DFT results

* tetragonal ordered Rb0.5Li0.5Cl in P4/nmm, (100) face, 9.4 Å slab: HSE calculated direct band gap 6.143 eV
* tetragonal RuVTi in I4mm, tungsten incorporated on the titanium sublattice (W_Ti), 1/9 substitution: TM mean density of states in a window of roughly ±0.4 eV centred on E_F 0.522 states/eV per atom
* NiFe in R3m, Co substituting for Ni (site 1 of 4), 25% Co: GGA-PBEsol mean density of states in a window of roughly ±0.4 eV centred on E_F 1.279 states/eV per atom, DOS spin polarization near E_F -26.27 %, cell spin magnetic moment 13.34 μB, max. atomic spin moment m_s 2.489 μB
* trigonal Ge2Si5C5 in P3m1: GGA-PBEsol mean density of states in a window of roughly ±0.4 eV centred on E_F 0.124 states/eV per atom
* Cd4HgS4Se in R3m: Stillinger-Weber (force field) K_0 61 GPa
* L10 CuAu, silver incorporated on the gold sublattice (Ag_Au), 1/16 substitution: DFT-LDA mean density of states in a window of roughly ±0.4 eV centred on E_F 0.279 states/eV per atom
* rhombohedral ordered In0.5Ga0.5F3 in R-3, cadmium incorporated on the indium sublattice (Cd_In), 1/4 substitution: GGA-PBEsol cell spin magnetic moment 1 μB, max. atomic spin moment m_s 0.165 μB
* tetragonal NiMnN2 in I-42d, (110) face, 6.0 Å slab: HSE mean density of states in a window of roughly ±0.2 eV centred on E_F 0.171 states/eV per atom